DFT results

Si2ON2 (Cmc21), Ca on Si's site; r²SCAN (remark: this charge state isn't settled); nearest-neighbor Ca-O distance (charge state +4) 2.28 angstrom; Ca dopant offset from the lattice site at q = +4 2.91 angstrom; nearest-neighbor Ca-O distance (charge state +2) 2.10 angstrom; Ca dopant offset from the lattice site at q = +2 3.03 angstrom; nearest-neighbor Ca-O distance (charge state -1) 2.06 angstrom; Ca dopant offset from the lattice site at q = -1 1.00 angstrom
beta-Ga<sub>2</sub>O<sub>3</sub>, Ca<sub>Ga</sub>, on the 4i site with 6 O neighbours at a mean 2.00 Å; HSE06; nearest-neighbor Ca-O distance (charge state +1) 2.09 angstrom; Ca dopant offset from the lattice site at q = +1 0.15 angstrom; nearest-neighbor Ca-O distance (charge state 0) 2.18 angstrom; Ca dopant offset from the lattice site at q = 0 0.10 angstrom; nearest-neighbor Ca-O distance (charge state -1) 2.14 angstrom; Ca dopant offset from the lattice site at q = -1 0.09 angstrom
PbZrO3 (Pbam), Ca on Zr's site; r²SCAN (remark: this charge state isn't settled); nearest-neighbor Ca-O distance (charge state 0) 2.25 angstrom; Ca dopant offset from the lattice site at q = 0 0.11 angstrom; nearest-neighbor Ca-O distance (charge state -2) 2.23 angstrom; Ca dopant offset from the lattice site at q = -2 0.07 angstrom